First-principles data

| Compound | System | Method | Remark | Result |
|---|---|---|---|---|
| zinc blende cadmium monosulfide | substitutional Ni impurity at the Cd site (Ni_Cd) | DD-RSH-CAM | - | shortest Ni–S bond length, q = 0 2.40 angstrom; nickel displacement from the lattice site in the 0 charge state 0.06 angstrom |
| substitutional Ni on the Hf site in freestanding 1T-HfS2 monolayer | - | HSE | such sites, shapes and spins missed their lab check | nearest-neighbor Ni–S distance in charge state -2 2.53 angstrom; QB(Ni) at q = -2 0.95 e |